Simulation summary

hydroxylated monoclinic HfO2(-111), with 2.3 terminal OH, 2.3 bridging OH and 2.3 H2O per nm², O atom (bonded to 2 H, and to Hf of the surface; donating an H bond to O) of intact adsorbed H2O, coverage 0.76 per nm² by PBEsol ΔSCF on r²SCAN+rVV10 geometries (remark: not checked against measurements) -> O 1s CLS relative to O coordinated to 2 H in an isolated H<sub>2</sub>O molecule -1.87 eV
amorphous In-Ga-Zn oxide (In:Ga:Zn = 1:4:1), O atom (neighbours Ga at 1.90 Å (which has 4 O), Ga at 1.93 Å (5 O), Ga at 2.01 Å (5 O), Zn at 2.05 Å (4 O); 2.34 Å from the defect) at an O vacancy (charge 0; the missing O was bonded to 1 In, 1 Ga and 2 Zn; nearest metals Zn at 1.7 Å, In at 1.7 Å, Zn at 1.8 Å, Ga at 2.4 Å and Ga at 3.6 Å) by r²SCAN ΔSCF (remark: not checked against measurements; a learned potential made the glass) -> core-electron binding energy shift ΔCEBE of O 1s from the O mean in the defect-free film 0.82 eV
pristine copper (111) substrate, O atom (bonded to H and P; one of 2 alike) of intact adsorbed BuPO3H2, adsorbed at a surface density of 0.67 × 10¹⁴ per cm² by RPBE ΔSCF on r²SCAN+rVV10 geometries (remark: not checked against measurements) -> core-level O 1s binding-energy shift (relative to O bonded to H and P in gaseous BuPO3H2, after adding the adsorbate-free surface's work function) -1.73 eV
Al<sub>2</sub>O<sub>3</sub> on (001) silicon, O atom (bonded to 3 Al at 1.83 to 1.85 Å; 2.3 Å from the defect's centre; 2.7 Å into the amorphous Al2O3 from the interface) at an O vacancy (charge 0; 2.8 Å into the amorphous Al2O3 from the interface) in a stack by HSE06 ΔSCF (remark: atoms' shifts narrowly missed their lab check; one small model of the interface) -> O 1s core-level shift with respect to the mean binding energy in the interior of a-Al<sub>2</sub>O<sub>3</sub> without the defect -0.20 eV
amorphous In<sub>2</sub>O<sub>3</sub> (a-In<sub>2</sub>O<sub>3</sub>), O atom (of those within 4 Å) whose 1s level changes most at an O vacancy (charge 0) by LAK ΔSCF on r²SCAN geometries (remark: not checked against measurements; a learned potential made the glass; most sites may ionize in a larger cell; some sites aren't minima in HSE06; some sites include a lasting rearrangement of the glass) -> O 1s ⟨ΔE<sub>b</sub>⟩ over 21 sites (zero at the mean O binding energy of the film without defects) 0.04 eV, O 1s chemical shift with respect to the average O 1s binding energy in the defect-free film, lowest of 21 sites -0.33 eV, XPS binding-energy shift of O 1s from the oxygen average in the defect-free film (highest value among 21 sites) 0.53 eV, O 1s XPS BE shift variability between sites (1 SD, n = 21) 0.28 eV, mean O 1s binding energy of the 8 sites bound to 3 In minus that of all O atoms in the defect-free film -0.10 eV, mean O 1s binding energy of the 13 sites bound to 4 In minus that of all O atoms in the defect-free film 0.13 eV
a-HfO<sub>2</sub>-coated a-InGaZnO<sub>4</sub>, O atom (bonded to 1 Sn at 2.07 Å and 3 In at 2.11 to 2.35 Å; bonded to the added Sn; 3.3 Å into the amorphous InGaZnO4 from the interface) at Sn on Ga's site (charge +1; 3.3 Å into the amorphous InGaZnO4 from the interface) in a stack by r²SCAN ΔSCF on HSE06 geometries (remark: atoms' shifts narrowly missed their lab check; one small model of the interface; includes a wider rearrangement of the stack) -> O 1s core-level shift with respect to the mean binding energy in the interior of a-InGaZnO<sub>4</sub> without the defect 0.38 eV
hydroxylated monoclinic ZrO2(001), with 7.5 bridging OH per nm², O atom (in C5H7O2; bonded to C; accepting 2 H bonds from O) of reacted acetylacetone (enol) (split into C5H7O2 (on Zr) and H (on O)), coverage 0.93 per nm² by PBEsol ΔSCF on r²SCAN+rVV10 geometries (remark: not checked against measurements; other products may be lower) -> O 1s core-electron binding energy (CEBE) shift referenced to O attached to C in an isolated Hacac molecule -1.19 eV
a-InGaO (In:Ga = 1:5), O atom (neighbours Ga at 1.80 Å (which has 4 O), Ga at 1.92 Å (5 O), In at 2.10 Å (5 O); 2.4 Å from the defect) at an O vacancy holding one H (charge -1; as H on metal; the missing O was bonded to 1 In and 2 Ga; nearest metals Ga at 1.6 Å, In at 1.7 Å, Ga at 2.2 Å, Ga at 3.3 Å and In at 3.4 Å) by HSE06 ΔSCF on r²SCAN geometries (remark: not checked against measurements; a learned potential made the glass; metals trap two of the electrons, and in HSE06 such forms are almost never as stable as charge +1; includes a lasting rearrangement of the glass; without the cell's charged background, about 0.2 eV higher per unit of positive charge) -> core-electron binding energy shift ΔCEBE of O 1s from the O mean in the defect-free film -0.55 eV